Calculated properties

With harmonic transition-state theory on rev-vdW-DF2, we obtain for CH₃CH(CH₃)N(ads) → CH₃C(CH₃)N(ads) + H(ads) on the Cu(111) surface (remark: this method missed its lab check on barriers) a log10 of the forward rate constant in s⁻¹ (200 °C) of 4.5, a log10 of the forward rate constant in s⁻¹ (300 °C) of 6.1, a log10 of the forward rate constant in s⁻¹ (400 °C) of 7.2 and a log10 of the backward rate constant in s⁻¹ (300 °C, per site at unit coverages) of 3.3.